| compound | case | functional | remark | result |
|---|---|---|---|---|
| threefold-coordinated Si atom bonded to two Si and one O, close to the HfSiO4/Si(001) interface | at a depth of 0.7 Å in Si, measured from interface 1 between its upper (001) face and HfSiO4 | HISS | one site in one model; the same calculation in HSE06 failed its lab check | transition level above valence band of Si (+1/0) 0.49 eV; transition level above valence band of Si (0/-1) 1.40 eV |
| Si vacancy near the interface of SiO2 on Si(001) under 1.5% biaxial tension | site with 4 bonded Si neighbours, 2.1 Å into Si from interface 1 | HISS | one site in one model; one charge is only metastable; the defect moves or rebonds away from this site; includes a wider rearrangement of the stack; a lower state of another sort isn't counted; the same calculation in HSE06 missed its lab check | transition level above valence band of Si (0/-1) 1.24 eV; transition level above valence band of Si (-1/-2) 1.55 eV |
| N dangling bond (backed by two Si) near the interface of Si3N4 on Si(001) | distance from interface 2 into the Si: 0.1 Å | TASK | one site in one model; one charge is only metastable; the same calculation in HSE06 failed its lab check | transition level above valence band of Si (0/-1) -0.05 eV |
| interstitial H near the interface of Si4O5N2 on Si(001) | 8.2 Å into the Si from interface 2, bonded to 2 Si at charge +1, bonded to 1 Si at charge -1 | TASK | one site in one model; the same calculation in HSE06 missed its lab check | transition level above valence band of Si (+1/-1) 0.65 eV |